{"compound": "Co7Fe2Si3O16", "space_group": "R3m", "method": "DFT-r2SCAN", "magnetization M [μB per atom]": 0.54}
{"compound": "Ru3As2", "space_group": "P-1", "method": "r2SCAN+rVV10", "formation enthalpy [eV atom⁻¹]": -0.18}
{"compound": "LaPtIn", "space_group": "P-62m", "method": "DFT-r2SCAN", "volume per atom [A^3/atom]": 24.0}
{"compound": "Cr2VTe3", "space_group": "P63/mcm", "system": "(21-30) surface", "method": "r2SCAN+rVV10", "electron work function [eV]": 4.69}
{"compound": "MoN8", "space_group": "P4/mcc", "method": "DFT-r2SCAN", "magnetization M [μB per atom]": 0.00}
{"compound": "Mg3Ti3O8", "space_group": "C2/m", "method": "r2SCAN+U", "density [g/cm^3]": 3.73, "formation energy with respect to competing phases [meV/atom]": 0}
{"compound": "MnCu2", "space_group": "Pbcm", "system": "compare: mixture", "method": "RPBE against the same mixture relaxed again", "energy above the competing-phase mixture (RPBE) [meV/atom]": 13}
{"compound": "Mn2VO5", "space_group": "C2/c", "method": "DFT-HSE06", "HSE06 mean altermagnetic band splitting [eV]": 0.084}
{"compound": "TiNb2O5", "space_group": "P-1", "method": "r2SCAN+U", "density [g/cm^3]": 5.54}
{"compound": "W3Pb", "space_group": "P4/nmm", "method": "DFT-r2SCAN", "volume per atom [A^3/atom]": 19.4}
{"compound": "FeBeSi", "space_group": "Fdd2", "system": "(111) surface, no spin", "method": "DFT-r2SCAN", "remark": "may be polar", "E_surf [J/m2]": 2.79}
{"compound": "BaTa5Ni3", "space_group": "R-3m", "method": "DFT-r2SCAN", "formation enthalpy [eV atom⁻¹]": 0.38}
{"compound": "TaV2C2", "space_group": "R-3m", "method": "DFT-r2SCAN", "formation enthalpy [eV atom⁻¹]": -0.59}
{"compound": "Cr2GeC", "space_group": "P6_3/mmc", "method": "DFT-r2SCAN", "remark": "the magnetic order is undecided", "magnetization M [μB per atom]": 0.15}
{"compound": "SrLaYHfO6", "space_group": "P21", "method": "DFT-HSE06", "calculated minimum direct energy gap [eV]": 6.29, "calculated band gap including spin-orbit coupling [eV]": 6.25}
{"compound": "CrTiO4", "space_group": "I41/a", "method": "r2SCAN+U", "density [g/cm^3]": 4.56, "formation energy with respect to competing phases [meV/atom]": 50, "density of states at the Fermi level [per eV per atom]": 0.04}
{"compound": "TbV4Fe8", "space_group": "I4/mmm", "method": "DFT-r2SCAN", "remark": "4f moments left out", "largest atomic magnetic moment [μB]": 2.57, "μ_0M_s [T]": 0.73, "absolute spin polarisation at the Fermi level [%]": 48}
{"compound": "Tc2Al", "space_group": "I4/mmm", "method": "the RPA on formation and cohesion (on r2SCAN's orbitals)", "compound formation energy from RPA total energies [eV atom⁻¹]": -0.41, "cohesive energy in the random-phase approximation [eV atom⁻¹]": 6.10}
{"compound": "TbMnO3", "space_group": "Pnma", "method": "LDA+U", "spin-spiral wave vector magnitude q from the generalized Bloch theorem [° per nm]": 0}
{"compound": "CoNi6Ga", "space_group": "R-3m", "method": "DFT-r2SCAN", "magnetization M [μB per atom]": 0.64}
{"compound": "La8Be7AlGe4Si4", "space_group": "P6_3mc", "method": "DFT-r2SCAN", "formation enthalpy [eV atom⁻¹]": -0.67}
{"compound": "CuGaSi2", "space_group": "I4/mmm", "method": "DFT-r2SCAN", "formation enthalpy [eV atom⁻¹]": 0.17}
{"compound": "ZrNH", "space_group": "Pnma", "method": "DFT-r2SCAN", "density [g/cm^3]": 6.39, "formation energy with respect to competing phases [meV/atom]": -22, "cohesive energy per atom [eV atom⁻¹]": 5.60}
{"compound": "HgNb2O6", "space_group": "Pbcn", "method": "r2SCAN+rVV10", "formation enthalpy [eV atom⁻¹]": -2.39}